Task: estimate the rev-vdW-DF2 result for adsorbed MoO on Mo(111).
Answer: minimum Mo(ads)-Mo(surf) bond distance 2.49 Å, nearest surface Mo distance from adsorbate O 1.93 Å and d_Mo–O of the adsorbed species 1.94 Å

Task: estimate the rev-vdW-DF2 result for adsorbed MoH₂ on β-phase Mo₂N(001) with a mixed Mo–N termination.
Answer: minimum Mo(ads)-Mo(surf) bond distance 2.29 Å, nearest surface Mo distance from adsorbate H 1.88 Å and d_Mo–H of the adsorbed species 1.91 Å

Task: estimate the rev-vdW-DF2 result for MoF₅/Mo₃Si(110) (Si-terminated) (remark: some starts fell apart, so it may be short-lived).
Answer: minimum Mo(ads)-Mo(surf) bond distance 2.52 Å, nearest surface Si distance from adsorbate Mo 2.87 Å, nearest surface Mo distance from adsorbate F 2.13 Å, nearest surface Si distance from adsorbate F 1.72 Å and largest Mo-F bond length inside the adsorbate 2.22 Å